Cr<sub>3</sub>Se<sub>4</sub> in C2/m by PBE -> magnetic moment 1.43 μ_B/atom
Mo<sub>3</sub>NbS<sub>7</sub>Se in Pm, biaxial ε<sub>∥</sub> = +1.5%, (001) plane by GFN1-xTB (tight binding) (remark: doubtful: it relaxed to a cell whose proportions differ from the given one's by over 8%) -> calculated band-gap energy 0.00 eV
Ge<sub>2</sub>SiN<sub>4</sub> in Cc, biaxial ε<sub>∥</sub> = +1.5%, (001) plane by PBEsol -> calculated min. direct gap 2.392 eV
Fe2P-type Ni<sub>2</sub>P, uniaxial strain ∥ [0001]: -1.2% by PBE -> electronic DOS in a window of about ±0.2 eV centered on the Fermi energy 0.631 states/eV per atom, σ<sub>uniaxial</sub> (tensile > 0) -1.279 GPa
Hf4TiN5 in R-3m by PBEsol -> E<sub>form</sub> -1.94 eV atom⁻¹
InNaO<sub>2</sub> in R-3m by PBEsol (remark: doubtful) -> orientationally averaged effective hole mass (harmonic average) 1.474 m_0
GeSi7 in I-42m by PBEsol -> lattice parameter a 5.461 Å, c 10.92 Å, theoretical density 2.745 g/cc, mean distance to the closest neighbouring atom 2.358 Å
fluorite-type MgF<sub>2</sub>, external pressure of 16 GPa by GW (G0W0 from LDA) -> calculated min. direct gap 12.61 eV [observed: MgF2 (P42/mnm) at ambient pressure: optical gap = 11.8 eV (single crystal)]
MgK<sub>2</sub>H<sub>4</sub> in I4/mmm, +3.6% (001) biaxial strain, out-of-plane dimension fixed by PBEsol -> low-frequency dielectric constant 9.1
InSb3Te6 in Cm by r2SCAN+D3(BJ) -> min. Sb–1NN distance 2.912 Å, longest Sb–neighbour distance in the first coordination sphere 3.219 Å
VWCrO<sub>6</sub> in P-42<sub>1</sub>m, biaxial ε<sub>∥</sub> = +2.4%, (001) plane by PBEsol -> magnetic moment 0.53 μ_B/atom
SnHg<sub>2</sub>F<sub>6</sub> in P-31m by PBE -> theoretical density 6.602 g/cc, mean distance to the closest neighbouring atom 2.366 Å, lattice parameter a 6.061 Å, c 5.012 Å, average nearest-neighbor distance at the 6-coordinate Hg site 2.364 Å